Computed values

compound; case; theory; remark; result
nitrogen incorporated in place of oxygen in the amorphous In2O3 network; at an O site originally bonded to In at 2.15 Å, In at 2.17 Å, In at 2.20 Å, In at 2.33 Å; HSE06; "a learned potential made the glass; not checked against measurements, and a related check on crystals missed; a single hole may be bound too weakly; one site in one model"; effective correlation energy U 0.11 eV
C_Si defect near the polar-face SiO2/4H-SiC interface; 1.4 Å into the 4H-SiC from interface 2, the C face, (000-1), of 4H-SiC against SiO2, at a site bonded to 4 C; HSE06; "one site in one model; includes a wider rearrangement of the stack; this method missed its lab check"; "effective correlation energy U (charge +1) -1.19 eV; effective correlation energy U (charge -1) -0.31 eV"
an interstitial O2 molecule in amorphous InGaZnO4 of low density (5.53 g/cm³); at a site beside a void where it rests at charge 0 as a triplet O2 molecule, with O bonded to no metal, and O bonded to Zn at 2.28 Å; HSE06 (relaxed in HSE06); "a learned potential made the glass; not checked against measurements, and a related check on crystals missed; one site in one model"; effective correlation energy U 0.64 eV
Si dangling bond (backed by two Si and one O) near the interface of SiO2 on Si(001) (model 3); 0.8 Å into the Si from interface 2; HSE06; "one site in one model; this method failed its lab check"; effective correlation energy U (charge 0) 0.75 eV
H interstitial near the interface of SiO2 and Si0.75Ge0.25(001) strained to Si; 3.9 Å into the Si0.75Ge0.25 from interface 2, bonded to 2 Si at charge +1, bonded to 1 Si at charge -1; r²SCAN; "one site in one model; the same calculation in HSE06 missed its lab check"; effective correlation energy U (charge 0) -0.06 eV
interstitial hydrogen near the interface between amorphous Al2O3 and the underlying amorphous InGa3Zn2O8; 3.0 Å into the amorphous InGa3Zn2O8 from interface 2, bonded to 1 O at charge +1, bonded to 1 Ga + 1 In at charge -1; TASK; "one site in one model; not converged with the cell's size; its depth differs with its charge; the same calculation in HSE06 missed its lab check"; effective correlation energy U (charge 0) -5.88 eV
O_i in a-In-Ga-Zn-O (In:Ga:Zn = 1:2:1); at a site where it rests at charge 0 as a peroxide ion, with O bonded to Zn at 2.04 Å, Zn at 2.04 Å, Zn at 2.05 Å, and O bonded to Ga at 2.01 Å, In at 2.20 Å; r²SCAN; "a learned potential made the glass; not checked against measurements, and a related check on crystals missed; a single hole may be bound too weakly; one site in one model; includes a lasting rearrangement of the glass"; effective correlation energy U -0.51 eV
interstitial oxygen near the interface between amorphous Al2O3 and the underlying amorphous InGaZn4O7; 5.4 Å into the amorphous Al2O3 from interface 2, bonded to 1 O at charge +2, bonded to 4 Al at charge -2; HISS; "one site in one model; the defect moves or rebonds away from this site; not converged with the cell's size; its depth differs with its charge; the same calculation in HSE06 missed its lab check"; effective correlation energy U (charge -1) -1.98 eV
silicon monovacancy near the interface of Si3N4 with the (001) face of silicon; 1.1 Å into the Si from interface 2, at a site bonded to 2 N + 2 Si; HISS; "one site in one model; includes a wider rearrangement of the stack; not converged with the cell's size; the same calculation in HSE06 missed its lab check"; "effective correlation energy U (charge +1) -2.53 eV; effective correlation energy U (charge 0) 1.04 eV"
interstitial O in amorphous In-Ga-O with an In/Ga atomic ratio of 1/1; at a site where it rests at charge 0 as a peroxide ion, with O bonded to Ga at 1.92 Å, In at 2.27 Å, and O bonded to Ga at 1.91 Å, Ga at 2.05 Å; DD-PBE0; "a learned potential made the glass; not checked against measurements, and a related check on crystals missed; a single hole may be bound too weakly; one site in one model"; effective correlation energy U -0.91 eV
P_In near the HfO2/In-terminated InP(001) interface; 3.6 Å into the InP from interface 1, the upper cation-terminated (001) face of InP against HfO2, at a site bonded to 4 P; HSE06; "one site in one model; includes a wider rearrangement of the stack; its depth differs with its charge; this method missed its lab check"; effective correlation energy U (charge +1) -0.16 eV
substitutional nitrogen impurity (N_O) in an amorphous oxide of In and Ga in the atomic ratio 2:1; at an O site originally bonded to Ga at 1.90 Å, In at 2.03 Å, In at 2.18 Å; HSE06 (relaxed in HSE06); "a learned potential made the glass; not checked against measurements, and a related check on crystals missed; one site in one model"; effective correlation energy U 0.07 eV
O vacancy near an interface of the HfO2/SiO2/Si(110) stack; 4.8 Å into the amorphous HfO2 from interface 2, the first interface of SiO2 with HfO2, at a site bonded to 3 Hf; HISS; "one site in one model; not converged with the cell's size; a lower structure may be missing; the same calculation in HSE06 missed its lab check"; effective correlation energy U (charge +1) 0.42 eV
interstitial oxygen near the interface between amorphous HfO2 and the underlying amorphous SiO2; 0.7 Å into the amorphous SiO2 from interface 2, bonded to 1 Hf + 1 Si at charge 0, bonded to 2 Hf + 1 Si at charge -2; TASK; "one site in one model; the defect moves or rebonds away from this site; its depth differs with its charge; the same calculation in HSE06 missed its lab check"; effective correlation energy U (charge -1) -0.59 eV
self-trapped holes (a peroxide at charge +2) in amorphous In-Ga-Zn oxide (In:Ga:Zn = 2:3:1); on atoms within a few Å of an O site at the top of the valence band, originally bonded to Ga at 1.86 Å, Zn at 1.88 Å, In at 2.06 Å; HSE06 (relaxed in HSE06); "a learned potential made the glass; not checked against measurements, and a related check on crystals missed; one site in one model; includes a lasting rearrangement of the glass; a lower form of another sort isn't counted"; effective correlation energy U -0.41 eV